Within rVV10, an iron atom occupying a silicon lattice site in orthorhombic SiS2 (#72) (1 out of 16) is found to have a calculated max. energy gap near E_F of 0.910 eV and a calculated electronic gap between occupied and empty levels of 0.266 eV.
Within r²SCAN, K2Li2HfSe4 (#12) is found to have a cell parameter a of 14.97 Å, a lattice parameter b of 4.031 Å and a lattice parameter c of 7.704 Å.